DFT results

Calculations on Pd on Hf's site in HfZrO4 [P-1] (an ordered alloy) with r2SCAN (remark: the spin is unsure) yield a m_loc(Pd), q = -3, PAW-sphere projection of 0.73 μB.